We ran r²SCAN on niobium replacing copper (NbCu) in infinite-layer CaCuO2 (1-in-8 replacement) and found that its a is 3.893 Å, its unit cell dimension c is 3.155 Å, its average distance from the dopant site to its 4 nearest neighbors is 1.933 Å and its ΔV_atom/V_atom is 2.840 %.
We ran r²SCAN on WNiAl2 [Fm-3m] and found that its a is 6.013 Å.
When rocksalt ZnSe is calculated with r²SCAN, the a is 5.316 Å, the crystallographic density Dx is 6.382 g cm⁻³, the mean nearest-neighbor separation is 2.658 Å and the average nearest-neighbor distance around Zn (CN = 6) is 2.658 Å. In experiments on ZnSe (cubic, F-43m), the density is 5.262 g/cm³ (single crystal, 298 K).
We ran r²SCAN on Au substituting for Hg in Ag2HgSiSe2Te2 [C2] (1 in 4) and found that its a is 13.57 Å, its unit cell dimension b is 6.058 Å, its unit cell dimension c is 6.054 Å, its average distance from the dopant site to its 4 nearest neighbors is 2.726 Å and its ΔV_atom/V_atom is -1.079 %.
When Mn2Rh3Ge [Cmmm] is calculated with GGA-PBEsol, the a is 4.244 Å, the unit cell dimension b is 12.78 Å, the unit cell dimension c is 5.988 Å, the crystallographic density Dx is 10.05 g cm⁻³, the mean nearest-neighbor separation is 2.565 Å and the shortest interatomic distance is 2.526 Å.
We ran GGA-PBEsol on SrAg3Ga2 [P-1] and found that its a is 4.296 Å, its unit cell dimension b is 7.861 Å and its unit cell dimension c is 8.442 Å.
We ran r²SCAN on tin replacing indium (SnIn) (site 3 of 3) in InAlPSb [Pmm2] (1-in-6 replacement) and found that its a is 4.304 Å, its unit cell dimension b is 4.261 Å and its ΔV_atom/V_atom is 0.805 %.
When RhAsS [P213] is calculated with HSE, the a is 5.773 Å, the crystallographic density Dx is 7.247 g cm⁻³, the mean nearest-neighbor separation is 2.320 Å and the shortest interatomic distance is 2.281 Å. In experiments on RhAsS (pyrite type, Pa-3), the density is 7.22 g/cm³ (298 K, X-ray density).